compound	case	theory	remark	result
α-quartz SiO2(0001), fully dehydroxylated, Si–O–Si bridged	etch step (*O)SiF3 + HF(g) → *OH + SiF4(g) (HF breaking the last Si-O back bond; once the site has reacted with 3 HF), 1.44 nm² supercell	transition-state theory on rev-vdW-DF2//r2SCAN+rVV10	r2SCAN+rVV10 missed its lab check on barriers	log10 reaction rate (s⁻¹ per free site, from gas, 1 Torr, 25 °C) -8.5; log10 reaction rate (s⁻¹ per free site, from gas, 1 Torr, 250 °C) -4.0; log10 reaction rate (s⁻¹ per free site, from gas, 1 Torr, 600 °C) -1.5; log₁₀ of the surface reaction rate constant k (s⁻¹) from the adsorbed state at 25 °C -1.4; log₁₀ of the surface reaction rate constant k (s⁻¹) from the adsorbed state at 250 °C 4.4
diamond(100)-(2×1) surface whose dimer atoms each carry one H	etch step H2O2(g) → H2O (near the surface, with no covalent bond to it) + O (on a further C and a further H), with the surface's C-H parted (the first reaction of H2O2 near the C-C back bond of (*C)2(*CH)CH), surface unit cell of 1.01 nm²	transition-state theory on HSE06-D3(BJ)//r2SCAN+rVV10	r2SCAN+rVV10 missed its lab check on barriers; another bond may react more easily; its electronic state is in doubt	log10 of the rate per empty site in s⁻¹ for gas-phase reactant at 1 Torr crossing the barrier at 25 °C -24.6; log10 of the rate per empty site in s⁻¹ for gas-phase reactant at 1 Torr crossing the barrier at 250 °C -12.8; log10 of the rate per empty site in s⁻¹ for gas-phase reactant at 1 Torr crossing the barrier at 600 °C -6.2; log10 k (k in s⁻¹) at 25 °C, starting from the adsorbed state -17.5; log10 k (k in s⁻¹) at 250 °C, starting from the adsorbed state -4.9
pristine (110) facet of rutile-phase SnO2	etch step CCl4(g) → CCl3 (near the surface, with no covalent bond to it) + Cl (on 1 Sn), where the CCl3 is held as a cation (CCl4 breaking its C-Cl bond), 1.29 nm² supercell	transition-state theory on rev-vdW-DF2//r2SCAN+rVV10	not checked against measurements; sensitive to the slab's thickness	log10 reaction rate (s⁻¹ per free site, from gas, 1 Torr, 250 °C) 4.6; log10 reaction rate (s⁻¹ per free site, from gas, 1 Torr, 600 °C) 3.5; log₁₀ of the surface reaction rate constant k (s⁻¹) from the adsorbed state at 25 °C 5.9; log₁₀ of the surface reaction rate constant k (s⁻¹) from the adsorbed state at 250 °C 8.8; log₁₀ of the surface reaction rate constant k (s⁻¹) from the adsorbed state at 600 °C 10.3
clean InAs(110) surface	etch step CH3Cl(g) → CH3 (on 1 As) + Cl (on 1 In) (CH3Cl breaking its C-Cl bond), 1.57 nm² supercell	transition-state theory on RPBE//r2SCAN+rVV10	not checked against measurements	log10 reaction rate (s⁻¹ per free site, from gas, 1 Torr, 25 °C) -11.0; log10 reaction rate (s⁻¹ per free site, from gas, 1 Torr, 250 °C) -5.3; log10 reaction rate (s⁻¹ per free site, from gas, 1 Torr, 600 °C) -2.1
(111)-oriented germanium in which every top surface atom carries one H atom	etch step (*Ge)GeH2(OH) + HF(g) → *GeH + GeH2F(OH)(g) (HF breaking the last Ge-Ge back bond), 1.25 nm² supercell	transition-state theory on rev-vdW-DF2//r2SCAN+rVV10	r2SCAN+rVV10 missed its lab check on barriers	log10 reaction rate (s⁻¹ per free site, from gas, 1 Torr, 25 °C) -18.5; log10 reaction rate (s⁻¹ per free site, from gas, 1 Torr, 250 °C) -9.3; log10 reaction rate (s⁻¹ per free site, from gas, 1 Torr, 600 °C) -4.3; log₁₀ of the surface reaction rate constant k (s⁻¹) from the adsorbed state at 25 °C -16.9; log₁₀ of the surface reaction rate constant k (s⁻¹) from the adsorbed state at 250 °C -4.4; log₁₀ of the surface reaction rate constant k (s⁻¹) from the adsorbed state at 600 °C 2.3
otherwise bare GaAs(111)A-(2 × 2) surface	reaction PH3(g) + Cl* → PH2* + HCl(g) (exchange with a surface group; the molecule's H atom bonds to the surface group's Cl atom, and the rest of the molecule stays on the surface) at a surface Ga atom, co-adsorbed H on an adjacent As, slab supercell with 1.66 nm² surface area per side	transition-state theory on r2SCAN+rVV10	not checked against measurements; the products lie above the transition state; the saddle may be that of another motion	base-10 logarithm of the per-site rate (s⁻¹, per free site) of barrier crossing from the gas at 1 Torr and 400 °C -3.8; base-10 logarithm of the per-site rate (s⁻¹, per free site) of barrier crossing from the gas at 1 Torr and 550 °C -2.4; base-10 logarithm of the per-site rate (s⁻¹, per free site) of barrier crossing from the gas at 1 Torr and 700 °C -1.4; log10 k (s⁻¹) for barrier crossing from the adsorbed state, 400 °C 1.3; log10 k (s⁻¹) for barrier crossing from the adsorbed state, 550 °C 3.5; log10 k (s⁻¹) for barrier crossing from the adsorbed state, 700 °C 5.0
(11-20)-oriented 4H-SiC with an otherwise H-saturated surface	reaction CH3Cl(g) → CH3* + Cl* (dissociative adsorption; CH3 goes to the C atom and Cl to the Si atom) at two bonded surface atoms (bare Si and bare C), 1.07 nm² surface cell	transition-state theory on HSE06-D3(BJ)//r2SCAN+rVV10	r2SCAN+rVV10 missed its lab check on barriers; its electronic state is in doubt	log10 reaction rate (s⁻¹ per free site, from the gas, 1 Torr, 1100 °C) 2.6; log10 reaction rate (s⁻¹ per free site, from the gas, 1 Torr, 1350 °C) 2.8; log10 reaction rate (s⁻¹ per free site, from the gas, 1 Torr, 1600 °C) 3.0; log10 k for the surface reaction of the adsorbed reactant (k in s⁻¹, 1100 °C) 10.3; log10 k for the surface reaction of the adsorbed reactant (k in s⁻¹, 1350 °C) 10.9; log10 k for the surface reaction of the adsorbed reactant (k in s⁻¹, 1600 °C) 11.3
dimerized silicon (100)-(2×1) with one Si–H bond per dimer atom	reaction Si-H* + AlCl3 → Si-Cl* + AlHCl2 (ligand's swap with surface hydrogen), 1.18 nm² surface cell	transition-state theory on RPBE//r2SCAN+rVV10	not checked against measurements	log10 reaction rate (s⁻¹ per free site, from the gas, 1 Torr, 100 °C) -12.8; log10 reaction rate (s⁻¹ per free site, from the gas, 1 Torr, 200 °C) -9.9; log10 reaction rate (s⁻¹ per free site, from the gas, 1 Torr, 300 °C) -7.9; log10 reaction rate (s⁻¹ per free site, from the gas, 1 Torr, 400 °C) -6.5
(0001) surface of β-Si3N4 terminated by NH2 (6.0 nm⁻²) and NH (6.0 nm⁻²)	etch step (*N)SiF3 + H2S(g) → *NH + SiF3(SH)(g) (H2S breaking the last Si-N back bond; once the site has reacted with 2 HF; the site also has a dative bond), 1.50 nm² supercell	transition-state theory on RPBE//r2SCAN+rVV10	r2SCAN+rVV10 missed its lab check on barriers; other bonds change too; the reference surface relaxed to a lower form	log10 reaction rate (s⁻¹ per free site, from gas, 1 Torr, 25 °C) -23.0; log10 reaction rate (s⁻¹ per free site, from gas, 1 Torr, 250 °C) -12.2; log10 reaction rate (s⁻¹ per free site, from gas, 1 Torr, 600 °C) -6.3